GGA-PBEsol run on Al₂Cr₃HfC₂ (P3m1) finished: enthalpy of formation = -0.28 eV/atom
r²SCAN run on Ga₂MgS₄ (R3m) finished: enthalpy of formation = -0.97 eV/atom